Computed values

r2SCAN+rVV10 gives tetragonal KNaNdNbO₅ [P4/nmm, No. 129] a bulk modulus of 87 GPa.